Calculations on Ni3Au2CuSn2 (space group Pm) (+2.4% uniaxial strain along [100], other dimensions held) with DFT-HSE06 yield a computed E_gap of 0.00 eV.
Calculations on C18H10I2O2S2 (space group P21/c, no. 14) with HSE06+D3(BJ) yield a mean atomic volume of 12.7 Å³/atom.
With mTASK, we obtain for C3H7NO2 (space group P-1, no. 2) (at a pressure of 2 GPa) (remark: doubtful) a directional harmonic mean hole mass ⟨1/mh*⟩⁻¹ of 6.101 m_0.
Calculations on Bi2In2Se3Te3 (space group R3m, no. 160) with rev-vdW-DF2 (remark: doubtful: the gap is so narrow that the bands may be inverted) yield an average electron effective mass of 0.19 m_0.
Calculations on SrB6 (space group Pm-3m) (-2.25% uniaxial strain along [110]) with DFT-PBEsol (remark: without LO-TO splitting) yield a highest optical phonon frequency at Γ of 1242 cm^-1.
With r2SCAN0, we obtain for PbGeS2O8 (space group R-3m, no. 166) (in the BaGeS2O8 lattice) a computed minimum direct band gap of 5.456 eV.
Calculations on BaCaMn4As4 (space group Pm, no. 6) with PET-OMat-S (machine-learned potential) (remark: not the ground state) yield a bulk modulus B of 44 GPa.
With rev-vdW-DF2, we obtain for ZnGeIn2O5 (space group P3m1, no. 156) (remark: without LO-TO splitting) a highest optical phonon frequency at Γ of 492 cm^-1.